Computed values

We ran r2SCAN on a learned potential's paths on Ag migration by the vacancy mechanism in Ag2SiS3 (space group P21/c) (charge: 1, path: the easiest) and found that its migration barrier is 0.16 eV.
When an isolated Zr solute atom in rhombohedral bismuth (space group R-3m, no. 166) is calculated with r2SCAN+rVV10 (remark: it replaces Bi), the heat of solution from its element is 0.65 eV, the heat of solution at saturation is 1.81 eV and the change of volume is -15.6 Å³ per solute atom.
We ran r2SCAN with HSE06 band edges on arsenic substituting for silicon in silicon carbide (space group P63mc, no. 186) (2b position, (x, y, z) = (1/3, 2/3, 0.31), growth chemical potentials giving the defect its lowest E_form) (remark: further charges may be stable) and found that its formation energy with Fermi level in mid gap is 1.55 eV.
When nitrogen substituting for oxygen in magnesium diselenite (space group Pbcn, no. 60) (Wyckoff site 4c, atomic coordinates 0, 0.43, 0.25) is calculated with r2SCAN with HSE06 band edges, the zero phonon line (electron capture at charge 0) is 2.99 eV, the relaxation energy (electron capture at charge 0) is 0.66 eV, the mean phonon energy (electron capture at charge 0) is 67 meV, the lower bound on the Huang Rhys factor (electron capture at charge 0) is 9.9, the classical barrier to nonradiative capture (electron capture at charge 0) is 2.04 eV and the emission peak if radiative (electron capture at charge 0) is 2.33 eV.
When Si on Sn's site in Mg2SnSiP4 (space group I-4) (in the growth that favours it most) is calculated with r2SCAN with HSE06 band edges, the formation energy with Fermi level at valence band top (charge +2) is 0.72 eV and the formation energy with Fermi level at valence band top (charge 0) is 0.19 eV.
We ran r²SCAN on the (110) surface of O4PtSn (space group I41md, no. 109) (2 O termination above PtSn) and found that its outer atoms move out from slab middle (O) is 0.09 Å.
When oxygen substituting for nitrogen paired with carbon substituting for boron in cubic boron nitride is calculated with r²SCAN, the transition level above valence band (+2/+1) is 1.24 eV, the transition level above valence band (+1/0) is 3.66 eV and the transition level above valence band (0/-1) is 4.91 eV.
We ran r²SCAN on the (0001) surface of CCdFO3Rb (space group P-6m2, no. 187) (half a layer of RbF termination above CdCO3) and found that its calculated gap at face is 2.16 eV.
When the (111) surface of CmPt2 (space group Fd-3m, no. 227) (half a layer of Pt termination above Cm) is calculated with r²SCAN, the moment within spheres of topmost atoms (Cm) is 6.87 μB.
When the (100) surface of BaLa2NiO5 (space group Immm, no. 71) (BaLa2NiO5 termination above BaLa2NiO5) is calculated with r2SCAN+U, the tensile surface stress averaged over directions is 0.0 N/m.
We ran r²SCAN on a random alloy of Cu0.875Ag0.125AlSe2 (space group I-42d) and found that its volume is 22.0 Å³/atom.
We ran r²SCAN on a neutral missing arsenic atom in Al4As4CdS (space group R3m, no. 160) (3a position, fractional coordinates 0, 0, 0.95, arsenic-rich environment) (remark: ends as Cd on As's site beside a vacancy of Cd) and found that its defect formation energy is 3.95 eV.
When magnesium substituting for indium in CuIn2PS2 (space group I-4m2, no. 119) (growth conditions most conducive to defect formation) is calculated with r2SCAN with HSE06 band edges, the formation energy with Fermi level in mid gap is 1.08 eV.
We ran r²SCAN on the (100) surface of Ba4Ca4Sr (space group I4/mmm, no. 139) (Ba termination above 2 Ca) and found that its tensile surface stress averaged over directions is 0.1 N/m.
We ran r2SCAN with HSE06 band edges on antimony substituting for silicon in hexagonal chromium disilicide (growth conditions most conducive to defect formation) (remark: further charges may be stable) and found that its formation energy with Fermi level at valence band top (charge +1) is 2.56 eV.
We ran r²SCAN on the (110) surface of Ca2Ge2Sn (space group P4/mbm, no. 127) (half a layer of Sn termination above Ca) and found that its work function is 3.60 eV.